Computed values

We ran r2SCAN on the Ca-Rh-In compound Ca2Rh2In [Immm, orthorhombic] and found that its unscreened plasma frequency is 4.09 eV, its vF,rms is 6.62 ×10⁵ m/s, its ρλ is 20.4 ×10⁻¹⁶ Ω m², its ωp,min is 3.31 eV, its ħω_p (max) is 4.48 eV and its resistivity scaling figure of merit ρλ for the best axis is 18.0 ×10⁻¹⁶ Ω m². We ran r2SCAN on the Ba-Mg compound BaMg11 [I4_1/amd, tetragonal] and found that its unscreened plasma frequency is 2.99 eV, its vF,rms is 5.49 ×10⁵ m/s, its ρλ is 33.1 ×10⁻¹⁶ Ω m², its ωp,min is 2.72 eV, its ħω_p (max) is 3.11 eV and its resistivity scaling figure of merit ρλ for the best axis is 30.7 ×10⁻¹⁶ Ω m². We ran r2SCAN on the Pd-Cu-Bi compound Pd2CuBi [Fm-3m, cubic] and found that its unscreened plasma frequency is 6.09 eV, its vF,rms is 8.42 ×10⁵ m/s and its ρλ is 11.2 ×10⁻¹⁶ Ω m². We ran r2SCAN on Sn2GeAsP2 [Fmm2, orthorhombic] and found that its unscreened plasma frequency is 6.82 eV, its vF,rms is 12.5 ×10⁵ m/s, its ρλ is 13.9 ×10⁻¹⁶ Ω m², its ωp,min is 2.66 eV, its ħω_p (max) is 8.14 eV and its resistivity scaling figure of merit ρλ for the best axis is 9.73 ×10⁻¹⁶ Ω m². We ran r2SCAN on the lanthanum nickel silver germanide LaNiAgGe2 [I-4m2, tetragonal] and found that its unscreened plasma frequency is 4.90 eV, its vF,rms is 6.41 ×10⁵ m/s, its ρλ is 13.5 ×10⁻¹⁶ Ω m², its ωp,min is 4.27 eV, its ħω_p (max) is 5.97 eV and its resistivity scaling figure of merit ρλ for the best axis is 9.60 ×10⁻¹⁶ Ω m². When the barium nickel rhodium silicide Ba2NiRhSi2 [P-4m2, tetragonal] is calculated with r2SCAN+rVV10, the unscreened plasma frequency is 2.85 eV, the vF,rms is 4.36 ×10⁵ m/s, the ρλ is 27.3 ×10⁻¹⁶ Ω m², the ωp,min is 1.64 eV, the ħω_p (max) is 3.29 eV and the resistivity scaling figure of merit ρλ for the best axis is 20.4 ×10⁻¹⁶ Ω m². When the Ce-Pd-Pt-Sn compound Ce3PdPt2Sn3 [P-62m, hexagonal] is calculated with r2SCAN, the unscreened plasma frequency is 2.21 eV, the vF,rms is 3.21 ×10⁵ m/s, the ρλ is 35.2 ×10⁻¹⁶ Ω m², the ωp,min is 1.79 eV, the ħω_p (max) is 2.87 eV and the resistivity scaling figure of merit ρλ for the best axis is 20.4 ×10⁻¹⁶ Ω m². We ran r2SCAN on the strontium palladium copper nitride Sr2PdCuN [P4/mmm, tetragonal] and found that its unscreened plasma frequency is 1.32 eV, its vF,rms is 2.70 ×10⁵ m/s, its ρλ is 83.3 ×10⁻¹⁶ Ω m², its ωp,min is 1.03 eV, its ħω_p (max) is 1.75 eV and its resistivity scaling figure of merit ρλ for the best axis is 49.1 ×10⁻¹⁶ Ω m². When the Co-Pd compound CoPd [R-3m, rhombohedral] is calculated with r2SCAN, the unscreened plasma frequency is 6.89 eV, the vF,rms is 4.65 ×10⁵ m/s, the ρλ is 6.14 ×10⁻¹⁶ Ω m², the ωp,min is 6.50 eV, the ħω_p (max) is 7.08 eV and the resistivity scaling figure of merit ρλ for the best axis is 5.71 ×10⁻¹⁶ Ω m². When CeCo2GeN [Cmcm] is calculated with r2SCAN, the unscreened plasma frequency is 2.01 eV, the vF,rms is 1.89 ×10⁵ m/s, the ρλ is 24.6 ×10⁻¹⁶ Ω m², the ωp,min is 1.46 eV, the ħω_p (max) is 2.76 eV and the resistivity scaling figure of merit ρλ for the best axis is 14.7 ×10⁻¹⁶ Ω m². We ran r2SCAN on the scandium niobium silicide ScNbSi [I4/mmm, tetragonal] and found that its unscreened plasma frequency is 3.38 eV, its vF,rms is 3.16 ×10⁵ m/s, its ρλ is 15.2 ×10⁻¹⁶ Ω m², its ωp,min is 2.36 eV, its ħω_p (max) is 3.79 eV and its resistivity scaling figure of merit ρλ for the best axis is 12.2 ×10⁻¹⁶ Ω m². When the calcium cobalt germanide CaCo2Ge2 [I4/mmm, tetragonal] is calculated with r2SCAN, the unscreened plasma frequency is 3.56 eV, the vF,rms is 4.81 ×10⁵ m/s, the ρλ is 19.2 ×10⁻¹⁶ Ω m², the ωp,min is 3.21 eV, the ħω_p (max) is 4.18 eV and the resistivity scaling figure of merit ρλ for the best axis is 15.6 ×10⁻¹⁶ Ω m². We ran r2SCAN on the iron nickel boride Fe3NiB2 [Fmm2, orthorhombic] and found that its unscreened plasma frequency is 4.08 eV, its vF,rms is 4.02 ×10⁵ m/s, its ρλ is 14.1 ×10⁻¹⁶ Ω m², its ωp,min is 4.02 eV, its ħω_p (max) is 4.17 eV and its resistivity scaling figure of merit ρλ for the best axis is 13.1 ×10⁻¹⁶ Ω m². When the zirconium rhodium oxide Zr3RhO [Cmcm, orthorhombic] is calculated with r2SCAN, the unscreened plasma frequency is 3.63 eV, the vF,rms is 4.28 ×10⁵ m/s, the ρλ is 16.5 ×10⁻¹⁶ Ω m², the ωp,min is 2.70 eV, the ħω_p (max) is 4.23 eV and the resistivity scaling figure of merit ρλ for the best axis is 12.8 ×10⁻¹⁶ Ω m². We ran r2SCAN on the Fe-Pt compound Fe4Pt [I4/m, tetragonal] and found that its unscreened plasma frequency is 5.82 eV, its vF,rms is 5.55 ×10⁵ m/s, its ρλ is 10.2 ×10⁻¹⁶ Ω m², its ωp,min is 5.45 eV, its ħω_p (max) is 5.99 eV and its resistivity scaling figure of merit ρλ for the best axis is 10.1 ×10⁻¹⁶ Ω m². We ran r2SCAN on the La-Au-Ga compound La2AuGa3 [Fmmm, orthorhombic] and found that its unscreened plasma frequency is 2.88 eV, its vF,rms is 3.35 ×10⁵ m/s, its ρλ is 23.1 ×10⁻¹⁶ Ω m², its ωp,min is 2.66 eV, its ħω_p (max) is 3.14 eV and its resistivity scaling figure of merit ρλ for the best axis is 17.0 ×10⁻¹⁶ Ω m². We ran r2SCAN on the Ti-V-Bi compound Ti6VBi [Amm2, orthorhombic] and found that its unscreened plasma frequency is 1.20 eV, its vF,rms is 1.32 ×10⁵ m/s, its ρλ is 50.7 ×10⁻¹⁶ Ω m², its ωp,min is 1.15 eV, its ħω_p (max) is 1.27 eV and its resistivity scaling figure of merit ρλ for the best axis is 45.7 ×10⁻¹⁶ Ω m². When the Ba-Rh-Pt-Ga compound BaRhPt2Ga4 [R-3m, rhombohedral] is calculated with r2SCAN, the unscreened plasma frequency is 4.56 eV, the vF,rms is 5.06 ×10⁵ m/s, the ρλ is 15.0 ×10⁻¹⁶ Ω m², the ωp,min is 2.34 eV, the ħω_p (max) is 5.34 eV and the resistivity scaling figure of merit ρλ for the best axis is 11.7 ×10⁻¹⁶ Ω m². When the V-Cr compound VCr2 [I4/mmm, tetragonal] is calculated with r2SCAN, the unscreened plasma frequency is 5.15 eV, the vF,rms is 4.49 ×10⁵ m/s, the ρλ is 8.87 ×10⁻¹⁶ Ω m², the ωp,min is 4.38 eV, the ħω_p (max) is 5.49 eV and the resistivity scaling figure of merit ρλ for the best axis is 7.58 ×10⁻¹⁶ Ω m². We ran r2SCAN on the Ca-Pd-Zn compound Ca3Pd8Zn [R3m, rhombohedral] and found that its unscreened plasma frequency is 3.52 eV, its vF,rms is 3.73 ×10⁵ m/s, its ρλ is 16.2 ×10⁻¹⁶ Ω m², its ωp,min is 3.31 eV, its ħω_p (max) is 3.62 eV and its resistivity scaling figure of merit ρλ for the best axis is 15.7 ×10⁻¹⁶ Ω m². When the Mg-Ag-In compound Mg5AgIn8 [I-4, tetragonal] is calculated with r2SCAN, the unscreened plasma frequency is 4.75 eV, the vF,rms is 7.93 ×10⁵ m/s, the ρλ is 18.8 ×10⁻¹⁶ Ω m², the ωp,min is 4.53 eV, the ħω_p (max) is 4.86 eV and the resistivity scaling figure of merit ρλ for the best axis is 18.0 ×10⁻¹⁶ Ω m². When Pd3InP [P1] is calculated with r2SCAN, the unscreened plasma frequency is 3.10 eV, the vF,rms is 4.99 ×10⁵ m/s, the ρλ is 27.6 ×10⁻¹⁶ Ω m², the ωp,min is 2.67 eV, the ħω_p (max) is 3.63 eV and the resistivity scaling figure of merit ρλ for the best axis is 21.0 ×10⁻¹⁶ Ω m². When Hf4AlC2S [P-6m2, hexagonal] is calculated with r2SCAN, the unscreened plasma frequency is 3.18 eV, the vF,rms is 5.69 ×10⁵ m/s, the ρλ is 28.4 ×10⁻¹⁶ Ω m², the ωp,min is 1.96 eV, the ħω_p (max) is 3.64 eV and the resistivity scaling figure of merit ρλ for the best axis is 22.0 ×10⁻¹⁶ Ω m². When Sr2IrSbN [P4/mmm, tetragonal] is calculated with r2SCAN+rVV10, the unscreened plasma frequency is 4.90 eV, the vF,rms is 7.25 ×10⁵ m/s, the ρλ is 16.4 ×10⁻¹⁶ Ω m², the ωp,min is 2.09 eV, the ħω_p (max) is 7.96 eV and the resistivity scaling figure of merit ρλ for the best axis is 6.81 ×10⁻¹⁶ Ω m². When Ba2RhAg [P21/m] is calculated with r2SCAN, the unscreened plasma frequency is 1.78 eV, the vF,rms is 4.58 ×10⁵ m/s, the ρλ is 74.3 ×10⁻¹⁶ Ω m², the ωp,min is 1.41 eV, the ħω_p (max) is 2.30 eV and the resistivity scaling figure of merit ρλ for the best axis is 46.8 ×10⁻¹⁶ Ω m². When Ca2NiGa3 [Cm] is calculated with r2SCAN, the unscreened plasma frequency is 3.80 eV, the vF,rms is 5.50 ×10⁵ m/s, the ρλ is 20.2 ×10⁻¹⁶ Ω m², the ωp,min is 2.75 eV, the ħω_p (max) is 4.32 eV and the resistivity scaling figure of merit ρλ for the best axis is 15.1 ×10⁻¹⁶ Ω m². We ran r2SCAN on the calcium rhodium silicide CaRh3Si2 [P6/mmm, hexagonal] and found that its unscreened plasma frequency is 5.52 eV, its vF,rms is 7.68 ×10⁵ m/s, its ρλ is 13.2 ×10⁻¹⁶ Ω m², its ωp,min is 3.20 eV, its ħω_p (max) is 8.42 eV and its resistivity scaling figure of merit ρλ for the best axis is 6.05 ×10⁻¹⁶ Ω m². We ran r2SCAN on the Rh-Pt compound Rh3Pt5 [P4/mmm, tetragonal] and found that its unscreened plasma frequency is 6.39 eV, its vF,rms is 4.36 ×10⁵ m/s, its ρλ is 5.97 ×10⁻¹⁶ Ω m², its ωp,min is 5.27 eV, its ħω_p (max) is 6.88 eV and its resistivity scaling figure of merit ρλ for the best axis is 4.98 ×10⁻¹⁶ Ω m². When In4Te3Se [P2/c, monoclinic] is calculated with r2SCAN+rVV10, the unscreened plasma frequency is 5.68 eV, the vF,rms is 8.93 ×10⁵ m/s, the ρλ is 14.3 ×10⁻¹⁶ Ω m², the ωp,min is 5.50 eV, the ħω_p (max) is 5.95 eV and the resistivity scaling figure of merit ρλ for the best axis is 13.0 ×10⁻¹⁶ Ω m². When the Mn-Rh-Al compound Mn3RhAl4 [P2/m, monoclinic] is calculated with r2SCAN, the unscreened plasma frequency is 2.64 eV, the vF,rms is 2.77 ×10⁵ m/s, the ρλ is 21.2 ×10⁻¹⁶ Ω m², the ωp,min is 2.35 eV, the ħω_p (max) is 2.86 eV and the resistivity scaling figure of merit ρλ for the best axis is 18.0 ×10⁻¹⁶ Ω m². We ran r2SCAN on the Ba-Pd-Pt-Zn compound BaPdPtZn [R3m, rhombohedral] and found that its unscreened plasma frequency is 4.53 eV, its vF,rms is 6.86 ×10⁵ m/s, its ρλ is 17.6 ×10⁻¹⁶ Ω m², its ωp,min is 2.99 eV, its ħω_p (max) is 5.12 eV and its resistivity scaling figure of merit ρλ for the best axis is 14.1 ×10⁻¹⁶ Ω m². When Mn2CoIr [I-4m2] is calculated with r2SCAN, the unscreened plasma frequency is 4.16 eV, the vF,rms is 3.54 ×10⁵ m/s, the ρλ is 11.7 ×10⁻¹⁶ Ω m², the ωp,min is 4.06 eV, the ħω_p (max) is 4.36 eV and the resistivity scaling figure of merit ρλ for the best axis is 11.3 ×10⁻¹⁶ Ω m².